O vacancy with added H near the amorphous SiO2/amorphous InGaZnO4 interface, 0.3 Å into the amorphous SiO2 from interface 1; r2SCAN (remark: one site in one model; a nearby site is lower; a lower state of another sort isn't counted; the passivant doesn't stay bonded at the defect; its depth differs with its charge; not checked against measurements); Eb(H) referenced to H interstitial 4.1 Å inside a-SiO2, bound > 0, EF = EV of a-InGaZnO4: 0.51 eV